The band of the O-H stretch of weakly hydrogen-bonded OH bonded to Si (the lower in wavenumber of 2 such; 3 modes per cell) at the reacting site before the step O-H* + Hf(OiPr)4 → O-Hf(OiPr)3* + iPrOH on low-cristobalite SiO2(101) (single-silanol coverage: 4.9 nm⁻²) (lateral cell size 1.6 nm²) was studied in rev-vdW-DF2, where its average bond length for the stretching mode equals 0.981 angstrom.
Within PBEsol, the band of the O-H stretch of hydrogen-bonded OH bonded to two Hf (one mode per cell) at the reacting site after the step O-H* + ZrCl4 → O-ZrCl3* + HCl on OH-covered monoclinic HfO2(-111) (2.3 terminal OH nm⁻², 2.3 bridging OH nm⁻²) (lateral cell size 1.3 nm²) (remark: the product may have lower forms) is found to have an average bond length for the stretching mode of 1.038 angstrom.
The band of the Ge-H stretch of GeH bonded to Ge and two Si (one mode per cell) at the reacting site after the step PH3(g) → PH2* + H* (at two bonded surface atoms (bare Ge and bare Ge)) on otherwise H-covered Si(110) (1.3 nm² cell) was studied in rev-vdW-DF2 (remark: the product may have lower forms), where its average bond length for the stretching mode equals 1.556 angstrom.
The band of the Zr-Cl stretch of Cl bonded to Zr (one mode per cell) at the reacting site before the step O-ZrCl3* + H2O → O-ZrCl2(OH)* + HCl (earlier: ZrCl4 binds at O-H and loses Cl as HCl) on amorphous InGaZnO4 with 6.9 OH/nm² (lateral cell size 1.2 nm²) was studied in rev-vdW-DF2 (remark: one small patch, and a learned potential made the glass; other bonds also changed, which the equation doesn't show), where its average bond length for the stretching mode equals 2.352 angstrom.
Within PBEsol, the band of the antisymmetric N-H stretch of weakly hydrogen-bonded NH2 bonded to Si (one mode per cell) at the reacting site after the step N-H* + HfCl4 → N-HfCl3* + HCl on β-Si3N4(10-10) with 4.5 NH2 and 4.5 NH per nm² (1.3 nm² cell) (remark: the product may have lower forms) is found to have an average bond length for the stretching mode of 1.030 angstrom.
The band of the symmetric N-C stretch of CH3 bonded to N (one mode per cell) at the reacting site after the step SiMe3(NMe2) → SiMe3* + NMe2* on adsorbate-free Mo(110) (lateral cell size 1.1 nm²) was studied in rev-vdW-DF2 (remark: the product may have lower forms), where its average bond length for the stretching mode equals 1.473 angstrom.